First-principles data

- surface reaction MoF2_ads → MoF_ads + F_ads on Mo(110) with 3.6 × 10¹⁴ cm⁻² of preadsorbed F, 1.12 nm² cell: rev-vdW-DF2 r(Mo···F) of the scissile bond in the transition structure 2.95 Å, transition-state imaginary-mode wavenumber with immobile slab atoms, sign dropped 100 cm⁻¹, net adsorbate charge at the transition state from Bader analysis -0.99 e, ZPE(TS) − ZPE(reactant state) -0.03 eV